| compound | case | functional | remark | ¹⁷O quadrupole coupling C_Q (eQV_zz/h) [MHz] | EFG asymmetry parameter η |
|---|---|---|---|---|---|
| a-InGaZnO₄ obtained at a quenching rate of 270 K ps⁻¹ | O atom (bonded to 1 In and 2 Zn; to 1 In, 1 Ga and 2 Zn without the defect; 2.90 Å from the defect) at an O vacancy (charge 0; the missing O was bonded to 1 In, 1 Ga and 1 Zn; nearest metals Ga at 1.6 Å, In at 2.4 Å, Zn at 2.5 Å, Zn at 2.8 Å and In at 3.0 Å) | r2SCAN | such values missed their lab check; a learned potential made the glass; it may ionize in a larger cell | 4.01 | 0.35 |
| a-InGaZnO (In:Ga:Zn = 5:1:3) | O atom (bonded to 2 In and 2 Zn; 3.02 Å from the defect) at an O vacancy holding one H (charge -1; as H on metal; the missing O was bonded to 3 In and 1 Zn; nearest metals In at 1.9 Å, Zn at 2.3 Å, In at 2.3 Å, In at 2.5 Å and In at 3.7 Å) | r2SCAN | such values missed their lab check; a learned potential made the glass; it may ionize in a larger cell; metals trap two of the electrons, and in HSE06 such forms are almost never as stable as charge +1 | 1.96 | 0.55 |